Calculated properties

r²SCAN+rVV10 gives the reaction Zr(NMe2)4 → C8H23N4Zr* + H* (by C-H scission; Zr(NMe2)4 = tetrakis(dimethylamido)zirconium) at a full inhibitor layer of aniline (bound by aniline → C6H6N* + ½ H2; 2.7 per nm²) on clean tungsten (110) surface (surface cell area 1.48 nm²) (remark: an unconfirmed saddle) a reacting C-H distance at the transition state of 1.66 Å, a reacting H-W distance at the transition state of 2.12 Å and a reacting C-W distance at the transition state of 3.42 Å.
optB88-vdW//r²SCAN+rVV10 predicts that tricarbonyl(cycloheptatriene)molybdenum adsorbed on a full inhibitor layer of aniline (bound by aniline → C6H6N* + ½ H2; 4.5 per nm²), less one molecule per cell, on bare TiN(100) (1.78 nm² cell) (remark: not checked against measurements; its electronic state is in doubt) has an E_ads of the molecule (negative = bound) of -1.02 eV.